{"formula": "Dy2Zr2O7", "sg": "Fd-3m", "expt.": "Dy2Zr2O7 (fluorite, Fm-3m): density = 7.273 g/cm³ (ceramic, theoretical density)", "xc": "HSE06", "density [g/cm³]": 7.18, "energy above competing phases [meV/atom]": 51}
{"formula": "Ti₂Cu intermetallic", "sg": "I4/mmm, no. 139", "xc": "r2SCAN", "phonon-limited resistivity at 300 K along the best direction in r2SCAN, with any correction for spin-orbit coupling [μΩ cm]": 25.78, "product of density and phonon-limited resistivity at 300 K [μΩ cm g/cm³]": 155.6}
{"formula": "rhombohedral BiAlO₃", "sg": "R3c, no. 161", "xc": "an optimally tuned hybrid (PBE-based)", "tuned share of exact exchange at short range [%]": 23.6, "spread of the Wannier function that it's tuned on [Å²]": 1.67}
{"formula": "Mg2GeSiN4", "sg": "I-4", "xc": "r2SCAN", "density-of-states mass of the electrons [mₑ]": 0.41, "density-of-states mass of the holes [mₑ]": 5.29, "electrons' least distance to the next band, among the states near their edge [eV]": 0.04, "electron mass in the lightest direction [mₑ]": 0.34, "electron mass in the heaviest direction [mₑ]": 0.47, "distance from the electrons' edge to the other spin's [eV]": 0.00}
{"formula": "rubidium dysprosium vanadium oxide (Rb₃DyV₂O₈)", "sg": "P-3m1, no. 164", "xc": "r2SCAN", "volume [Å³ per atom]": 17}
{"formula": "CaTaN2", "sg": "R-3m", "xc": "r2SCAN", "highest vibration at Γ, without the longitudinal shift [cm⁻¹]": 631, "lowest optical vibration [cm⁻¹]": 162, "root-mean-square frequency of the vibrations [cm⁻¹]": 367}
{"formula": "Ga2GeSe", "sg": "I-42d", "xc": "r2SCAN+rVV10", "lattice thermal conductivity along a at 300 K by the Boltzmann equation in r2SCAN [W/(m K)]": 10.82, "lattice thermal conductivity along b at 300 K by the Boltzmann equation in r2SCAN [W/(m K)]": 10.82, "lattice thermal conductivity along c at 300 K by the Boltzmann equation in r2SCAN [W/(m K)]": 10.31, "free path beyond which half of the heat is carried at 300 K by the Boltzmann equation in r2SCAN [nm]": 91.8, "mean lattice thermal conductivity with one isotope of each element at 300 K by the Boltzmann equation in r2SCAN [W/(m K)]": 10.93, "share of the heat-carrying phonons' scattering that is by four-phonon collisions at 300 K by the Boltzmann equation in r2SCAN [%]": 11.0}
{"formula": "lithium nickel titanium oxide (Li₂NiTiO₄)", "sg": "P2/m, no. 10", "xc": "r2SCAN+U", "shear modulus [GPa]": 78, "Young's modulus [GPa]": 196}